Q: What does r2SCAN meta-GGA give for BaSnV2O8 (#164) (in the BaTiV2O8 lattice)?
A: The mean distance to the nearest neighbour is 1.806 Å and the mean distance from the Sn site to its 6 nearest neighbours is 2.016 Å.

Task: estimate the r2SCAN meta-GGA result for MgCo2Zn3Si2 (#156) (in the MgRh2Zn3Si2 lattice).
Answer: mean distance to the nearest neighbour 2.504 Å and mean distance from the Co site to its 11 nearest neighbours 2.636 Å

Q: What does r2SCAN meta-GGA give for Zr3Ir2PdAl3 (P-62m) (on the lattice of Zr3Co2PdAl3)?
A: The mean distance to the nearest neighbour is 2.607 Å and the mean distance from the Ir site to its 9 nearest neighbours is 2.700 Å.

Task: estimate the r2SCAN meta-GGA result for YScSe (#129) (+1.6% biaxial strain parallel to (001), zero out-of-plane strain).
Answer: mean distance to the nearest neighbour 2.946 Å, shortest distance from Sc to its first shell of neighbours 2.904 Å and longest distance from Sc to its first shell of neighbours 2.910 Å